Computed values

We ran r2SCAN+rVV10 on layered hexagonal Al0.83Sc0.17N doped with 12.5 cat% In, held flat (fully relaxed, single Al34Sc8In6N48 SQS) and found that its V per cation is 21.83 Å³ and its c/a is 1.270.

We ran RPBE on rescaled r2SCAN geometries on a freestanding 1.15-nm-thick (100)-oriented thin film of ZrN (zirconium nitride) (#225) (thickness of 5 atomic planes) (remark: this method missed its lab check on elements' work functions) and found that its work function is 2.17 eV.

When a substrate-free film with 6 layers of cations cut parallel to (100) from a theta-phase Al2O3 crystal (C2/m) (5 H2O adsorbed per side per 33 Å², (2×1) surface unit cell, indices of the 11.8 × 2.9 × 5.6 Å bulk cell) is calculated with one-shot HSE06 on r2SCAN+rVV10 orbitals and geometries (remark: not checked against measurements; some molecules are loosely bound and turn easily; sensitive to the arrangement of H; the k-mesh can miss a band edge), the electron affinity (EA) from the bulk conduction band minimum, higher-vacuum-level face is -0.95 eV and the electron affinity measured from the bulk E_C to the lower of the two surface vacuum levels is -0.98 eV.

When the band of the Si-O stretch of OH bonded to Si (mixed with the bend of CH bonded to two C and Hf; motion of the slab's own bonds; the lower in wavenumber of 2 such; 2 modes per cell) at the reacting site after the step O-H* + HfCp(NMe2)3 → O-Hf(C5H5)(NMe2)2* + HNMe2 on α-cristobalite SiO2(101) surface with 4.9 single silanol groups per nm² (supercell cross-section 1.6 nm²) is calculated with rev-vdW-DF2 (remark: not checked against measurements; the product may have lower forms), the integrated IR absorption intensity per cell, polarised along the surface normal is 54 km/mol.

When a rearranged form of bare β-Ga2O3(010), after adsorbing 7.3 H per nm² (1.37 nm² cell) is calculated with r2SCAN+rVV10 (remark: a rebuilt layer, which a real surface needn't reach; from a provisional projection), the mean ICOHP in the starting surface of the oxygen–gallium back bonds that remain intact, surface O subsequently bonded to 1 added H is -6.16 eV and the mean ICOHP of the intact O–Ga back bonds after modification, for surface O bonded to 1 added H is -5.07 eV.

When a free-standing 1.19 nm thick (101) film of WSi2 (I4/mmm) (12 atomic layers, both faces Si-terminated and cut 0.99 Å above the next W layer, 300 K, current along [010], by projection on atomic spheres) is calculated with r2SCAN, the ballistic conductance projected onto layer 1 from the top (Si), normalised to the total is 3.9 %, the ballistic conductance projected onto layer 2 from the top (W), normalised to the total is 24.6 %, the ballistic conductance projected onto layer 3 from the top (Si), normalised to the total is 1.0 %, the ballistic conductance projected onto layer 4 from the top (Si), normalised to the total is 1.7 %, the ballistic conductance projected onto layer 5 from the top (W), normalised to the total is 17.6 % and the ballistic conductance projected onto layer 6 from the top (Si), normalised to the total is 1.3 %.

When a C atom (in C2H6In; bonded to 3 H and In, and to Mo of the surface) of the adsorbed product of the step InMe3 → InMe2* + Me* on bare Mo(110) surface (θ = 0.89 nm⁻²) is calculated with r2SCAN on r2SCAN+rVV10 geometries (remark: the product may have lower forms), the initial-state Bader charge of C (no core hole) is -0.49 e, the Bader charge of C with the core hole (hole charge included) is -1.26 e and the core-hole-induced increase in the adsorbate's Bader electron count (overestimates CT) is 0.68.

When the gas-phase dissociative ionization e⁻ + TiCl3(NHMe) → TiCl3 + NHMe⁺ (rearranged) + 2 e⁻ is calculated with PBE0-D3(BJ)//ωB97X-D3(BJ) (remark: not checked against measurements), the thermochemical threshold at 0 K is 9.23 eV.

We ran RPBE//r2SCAN+rVV10 on the reaction O-H* + SiH2(NEt2)2 → O-SiH2(NEt2)* + HNEt2 (first ligand exchange) on silicon (100)-(2×1) surface passivated with one OH and one H per dimer, OH groups in a line on one side of the dimer row (periodic surface cell, 1.18 nm²) (remark: r2SCAN+rVV10 missed its lab check on barriers) and found that its E_a,overall incl. desorption (largest energy increase from any state to a later one) is 0.94 eV.

When *CHNH → *HCN + *H on the Al/Ni-terminated NiAl(110) facet is calculated with harmonic transition-state theory on RPBE//rev-vdW-DF2, the log10 k_f(200 °C) in s⁻¹ is -0.3, the log10 k_f(300 °C) in s⁻¹ is 2.1, the log10 k_f(400 °C) in s⁻¹ is 3.8 and the log10 of the reverse reaction rate per site in s⁻¹ at unit coverages and 300 °C is 3.0.

When an extra Ru atom in amorphous silicon oxycarbide with 9% C and no H (charge -1, Fermi level at mid-gap, mean over cells' lowest sites) is calculated with HSE06 on r2SCAN geometries (remark: not checked against measurements; the glass is a bond-switching model), the solution energy referenced to the isolated Ru atom is -1.10 eV.

We ran ωB97M-V/SMD//B3LYP-D4 on the aqueous cleavage of the Si-O bond of Si(OH)3-OCH3 (a cluster model of deposited SiO2) by water (3 further explicit waters, in pure water, associative path) (remark: this method missed its lab check) and found that its Gibbs free energy barrier at 25 °C (largest rise from the reactants or any preceding minimum) is 88.8 kJ/mol and its log10 of the pseudo-first-order Eyring rate constant per bond in s⁻¹ at 25 °C in pure water is -2.8.

We ran HSE06 (partly with r2SCAN force constants) + T-matrix and Boltzmann transport on interstitial P in MgO (Fm-3m) (charge +3, no free-carrier scattering) (remark: the same calculation in r2SCAN missed its lab check on dopants that give free carriers; the defect's scattering is probably a little low) and found that its lattice thermal conductivity κ_L (300 K, 1e17 defects/cm³) is 54.8 W/(m K), its phonon heat conductivity for 1 × 10¹⁸ defects per cubic centimetre at 300 K is 54.3 W/(m K), its lattice thermal conductivity at 300 K for a defect concentration of 1 × 10¹⁹ cm⁻³ is 49.7 W/(m K), its phonon thermal conductivity at 300 K and a defect density of 1 × 10²⁰ cm⁻³ is 30.7 W/(m K) and its lattice thermal conductivity at 300 K for a defect concentration of 1 × 10²¹ cm⁻³ is 11.7 W/(m K).

When MgNi6Ge6 (P6/mmm) (r2SCAN structure) is calculated with LAK + Boltzmann transport with a constant mean free path (remark: the same calculation in r2SCAN missed its lab check; so anisotropic that a polycrystal's value can lie far from the mean), the ordinary low-field Hall coefficient R_H for B ∥ a at 295 K (negative for electrons) is -1.35 ×10⁻¹⁰ m³/C, the R_H (ordinary, B → 0, B ∥ c, T = 295 K, negative if electron-like) is -4.88 ×10⁻¹⁰ m³/C and the 295 K ordinary Hall coeff. (low field, avg. over directions, − for electrons, + for holes) is -2.53 ×10⁻¹⁰ m³/C.

When gaseous Sc(OMe)2⁻ (singlet, anion of: dimethoxoscandium) is calculated with PBE0-D3(BJ)//ωB97X-D3(BJ), the singlet–triplet electronic energy gap (E_T − E_S) is 0.46 eV.

We ran RPBE//r2SCAN+rVV10 on the reaction Zr(NMe2)* + F* + Ga(NMe2)3(g) → Zr(NMe2)2* + GaF(NMe2)2(g) at a top Zr atom (originally bonded to 6 F) on β-phase ZrF4(100) (1.54 nm^2 surface supercell) (remark: not checked against measurements; a state may be metastable) and found that its reaction energy ΔE for taking up the ligand is 0.96 eV.

We ran PBEsol on r2SCAN geometries on palladium on a tungsten site at a coherent twin boundary (CTB) on (112) in W (tungsten) (#229) (remark: not checked against measurements) and found that its ΔE_seg (site adjacent to the fault plane, nearest position, negative = segregation favored) is -0.441 eV and its ΔE_seg (most favorable site near the fault, negative = segregation favored) is -0.696 eV.

We ran HSE06 ΔSCF on r2SCAN geometries on a hydroxyl's O at interstitial H (charge -1; with two electrons trapped on metals) in In-Ga-O in the amorphous phase (In:Ga at. ratio 1:2) (remark: a learned potential made the glass; some sites may ionize in a larger cell; most sites include a lasting rearrangement of the glass; most sites are probably less stable than at charge +1) and found that its O 1s XPS BE shift variability between sites (1 SD, n = 8) is 0.48 eV.

We ran RPA on r2SCAN's orbitals on a single interstitial Na atom in a-Al2O3 (charge state q = +1, arithmetic mean over cells) (remark: not checked against measurements; a learned potential made the glass; a lower path may be missing; from 1 of 4 cells) and found that its migration-barrier difference from r2SCAN for moving 10 Å out of the lowest-energy site is 0.11 eV.

When one impact of a neutral 25 eV Ar atom on Si0.5Ge0.5(100)-(2×1), with one Cl on each dimer atom (incident along the normal, aimed at a point 0.1 Å from the middle of the widest gap between the top atoms, on a line that passes 1.85 Å from Ge 1.2 Å below the top and 0.23 Å from Ge 2.5 Å below the top, slab at 0 K) is calculated with RPBE on r2SCAN geometries (remark: not checked against measurements; one trajectory, not a mean), the permanent energy change of the relaxed substrate and any sputtered or scattered species at rest, referenced to the unbombarded substrate and free projectile is 5.75 eV.

When InSb (indium antimonide) (#216) (under [111] uniaxial tensile stress) is calculated with PBEsol, the true tensile stress at 1% strain is 0.67 GPa, the true tensile stress at 2.5% strain is 1.69 GPa, the true tensile stress at 5% strain is 3.31 GPa, the true tensile stress at 7.5% strain is 4.79 GPa, the true tensile stress at 10% strain is 6.03 GPa and the true tensile stress at 12.5% strain is 7.06 GPa.

We ran ωB97M(2)//PBE0-D3(BJ) on the gas-phase reaction Al(acac)(CH3)2 → Al(CH3)2 + acac (acac: acetylacetonate) (remark: not checked against measurements) and found that its reaction enthalpy Δ_rH at T = 298 K is 577.9 kJ/mol.

When lead-doped tetragonal ZrO2 (space group P42/nmc) with Pb on 9.38% of its cation sites and compensating vacancies on 4.69% of its O sites (fully relaxed, single Zr29Pb3O61 SQS) is calculated with HSE06 (remark: not checked against measurements; the tetragonal cell is distorted, and is tetragonal only on average), the pseudocubic lattice parameter, shortest axis is 5.129 Å, the b_pc (a_pc ≤ b_pc ≤ c_pc) is 5.131 Å and the longest pseudocubic lattice parameter is 5.201 Å.

When C2H2(ads) on Mo5Si3(110) with Si termination is calculated with detailed balance with unit sticking on rev-vdW-DF2 (remark: this method missed its lab check on binding energies), the desorption rate constant at 200 °C, log10(k/s⁻¹) is -10.9, the desorption rate constant at 300 °C, log10(k/s⁻¹) is -6.0 and the desorption rate constant at 400 °C, log10(k/s⁻¹) is -2.6.